First-principles data

crystalline AlSb (F-43m) containing 6.25 Be_Al impurities per hundred Al sites (1.1×10²¹ cm⁻³), neutral dopants in a periodic supercell, lattice constants fixed at the undoped r2SCAN+rVV10 values, without SOC; r2SCAN meta-GGA (remark: the same calculation in HSE06 missed its lab check); calculated doped-minus-undoped band gap difference using the host-like band edges: -0.027 eV
amorphous Ga-Zn-O with Ga:Zn = 2:1, Ga atom (with a share of the trapped electrons; neighbours O at 1.86, 1.88 and 2.03 Å; nearest metal Ga at 2.55 Å; 1.73 Å from the defect) at an O vacancy holding one H (charge -1; as H on metal; the missing O was bonded to 3 Ga; nearest metals Ga at 1.6 Å, Ga at 1.7 Å, Ga at 2.2 Å, Zn at 3.3 Å and Ga at 3.5 Å); r2SCAN meta-GGA (remark: a learned potential made the glass; metals trap two of the electrons); Δn_s in the atomic sphere relative to the same atom without the defect: 0.09
hexagonal wurtzite AlN(0001) slab between the Ti-terminated (111) surfaces of two TiN electrodes shorted together, 8 cation planes thick, rock-salt TiN strained to fit the film, abrupt single-domain model, with 2/3 N added for each outermost cation at its top interface, at the bottom electrode; PBEsol with a finer k-mesh on r²SCAN+rVV10 geometries (remark: the same calculation in r2SCAN+rVV10 missed its lab check; an electrode reconstructed; includes any change in the interface's bonding); change in the interfacial barrier E_C − E_F on ferroelectric switching (P away from minus toward the electrode): -0.31 eV
single layer of NbOI2-type NbOI2, at -2% strain along the halogen-bridged axis with the other axis held, in a form with the cell's two metals shifted opposite ways, on the polar form's lattice; r²SCAN+rVV10 (remark: not checked against measurements); energy change on going from the polar form to this one: 3.69 meV per 8-atom cell
the reaction RuCl4* → RuCl3* + Cl* on Ru/Si-terminated CsCl-type RuSi(110) precovered with 14.4 Si per nm², 0.97 nm² cell; rev-vdW-DF2 (remark: this method puts whole depositions too far uphill; the surface itself rearranges; the layer rearranges into a higher form than its reference, and a lower one may exist; an adsorbed state may be short-lived); reaction energy with each species adsorbed separately: -1.62 eV
the gas-phase protolysis SiHCl3 + PH3 → PH2SiHCl2 + HCl; r²SCAN-D4//ωB97X-D3(BJ); ΔH of reaction at 298 K: 70.8 kJ/mol
O_i near the a-HfO2/a-Al2O3 interface, in a-Al2O3, 0.3 Å from interface 2, bonded to 2 Al + 1 Hf for q = 0 and 2 Al + 1 Hf for q = -2; r2SCAN meta-GGA (remark: one site in one model; shallow levels aren't counted; includes a wider rearrangement of the stack; the defect moves or rebonds away from this site); preferred charge state for a Fermi level at the valence band top of amorphous HfO2: 0.00 e; stable charge q with the Fermi energy at the amorphous HfO2 conduction-band edge: -2 e
interstitial O near the interface of amorphous SiO2 on amorphous InGaZnO4 (model 2), 0.4 Å into the amorphous SiO2 from interface 2, bonded to 2 O at charge +2, bonded to 1 Si + 2 Zn at charge -2; HISS (remark: one site in one model; includes a wider rearrangement of the stack; the defect moves or rebonds away from this site; not converged with the cell's size; the same calculation in HSE06 missed its lab check); U_eff (q = -1): 0.39 eV
bixbyite In2O3 (Ia-3), interstitial N, charge +2, spin 1/2, about C1 symmetry, nucleus: In with 6 O at 2.10 to 2.27 Å, 2.85 Å from the atom with the most spin; HSE06 hybrid DFT; C_Q(¹¹⁵In): 215 MHz; EFG asymmetry parameter η: 0.06; spin density integrated over the atom's Voronoi cell: 0.004 electrons; l = 0 projected spin population in the atom's PAW sphere: 0.002 electrons; p contribution to the site's PAW-sphere spin magnetisation: 0.001 electrons; integrated d spin density inside the atomic PAW sphere: 0.001 electrons
BaTiO3-based perovskite alloy with 2 La on the Ba sublattice and 2 Sc on the Ti sublattice per 8 formula units, single SQS, zero stress, space group Cm; DD-PBE0 on r²SCAN+rVV10 geometries (remark: not checked against measurements); calculated band gap E_g: 3.95 eV
tetragonal (P42/nmc) HfO2 with Al on 3.12% of the cation sites and P on 3.12% of the cation sites, stress-free, one quasi-random Hf30AlPO64 cell; DFT (PBEsol) (remark: not checked against measurements; the tetragonal cell is distorted, and is tetragonal only on average); tr(ε_∞)/3: 5.05
splitting of SiI2N(CH3)2* into N(CH3)2* and SiI2* on the Mo5Si3(110) surface with silicon as the outermost layer; harmonic transition-state theory on optB88-vdW//rev-vdW-DF2 (remark: the same calculation in rev-vdW-DF2 missed its lab check on barriers); log10 k_fwd (s⁻¹) at 200 °C: 8.5; log10 k_fwd (s⁻¹) at 300 °C: 9.4; log10 k_fwd (s⁻¹) at 400 °C: 10.1; base-10 logarithm of the per-site reverse rate constant in s⁻¹ at 300 °C and unit coverages: 2.6
the reaction 3 Ni(s) + Al(CH3)3(g) → Ni3Al(s) + 3/4 C(s) + 9/4 CH4(g); rev-vdW-DF2 (remark: this method missed its lab check, putting depositions too far uphill); reaction energy (electronic): -3.02 eV; Gibbs free energy change at 200 °C for gaseous reactants and products each at 1 bar: -3.35 eV; Gibbs free energy change at 300 °C for gaseous reactants and products each at 1 bar: -3.42 eV; Gibbs free energy change at 400 °C for gaseous reactants and products each at 1 bar: -3.49 eV
monoclinic (P21/c) Hf0.5Zr0.5O2 with Ta on 12.5% of the cation sites and N on 6.25% of the anion sites, stress-free, one quasi-random Hf14Zr14Ta4O60N4 cell; DFT (PBEsol) (remark: not checked against measurements); min(a_pc, b_pc, c_pc): 5.096 angstrom; length of the middle pseudocubic axis: 5.167 angstrom; longest pseudocubic lattice constant: 5.281 angstrom
amorphous In-Ga-Zn oxide (In:Ga:Zn = 2:3:1), O atom (bonded to 2 In and 1 Ga; 3.39 Å from the defect) at an O vacancy with one H 5.5 Å away (charge +1; as H on metal; the missing O was bonded to 1 In and 2 Ga; the metals nearest to the vacant site are Ga at 1.8 Å, Ga at 2.1 Å, In at 2.3 Å, Ga at 2.8 Å and Ga at 3.3 Å); r2SCAN meta-GGA (remark: such values missed their lab check; a learned potential made the glass); ¹⁷O QCC (C_Q): 4.73 MHz; EFG asymmetry parameter η: 0.81
silanol-terminated SiO2 (α-cristobalite, (101) face) with 4.9 single ≡Si–OH sites per nm², Ga atom (in CH5GaN; bonded to N and C, and to 2 O of the surface) of the adsorbed product of the step O-GaMe2* + NH3 → O-GaMe(NH2)* + CH4 (earlier: GaMe3 binds at O-H and loses Me as CH4), adsorbate coverage of 0.61 per nm²; r²SCAN on r²SCAN+rVV10 geometries (remark: the product may have lower forms); Ga Bader charge (ground state): 1.62 e; q_Bader(Ga) with the core hole (hole charge included): 1.97 e; number of electrons gained by the adsorbate on core-hole formation from Bader analysis, which overestimates the charge transfer: 0.26